Simulation summary

When In2Al2GaAs5 (C2) is calculated with DFT-PBEsol, the average volume per atom is 24.8 Å³/atom. We ran rigid-ion Morse (force field) on O6Sc2SrTi (P4/mmm) and found that its average volume per atom is 13.2 Å³/atom. We ran PET-OMat-S (machine-learned potential) on ordered MgGe0.5Si0.5N2 (Pc) and found that its G_Hill is 94.71 GPa, its VRH Young's modulus is 236.4 GPa and its maximum zone-centre vibrational frequency of the computational cell is 852.4 cm-1. We ran DFT-PBEsol on MoNbS8Ti2 (C2/m) (+1% (100) biaxial strain) and found that its a-axis lattice constant is 11.40 Å, its unit cell dimension b is 6.942 Å, its length of lattice vector c is 6.694 Å, its density is 4.102 g cm⁻³, its average nearest-neighbor distance is 2.411 Å and its minimum distance from Nb to its nearest neighbors is 2.441 Å.